Calculated properties

We ran MACE-MPA-0 (machine-learned potential) on NbTaGa2N4 (P3m1) (P3m1-ordered, unlike-pair fraction 20%) and found that its mean atomic volume is 13.0 Å³/atom.
When cubic Co3O4 (under +1.8% shear between [001] and [110]) is calculated with PBE, the net spin moment is 0.00 μB per atom.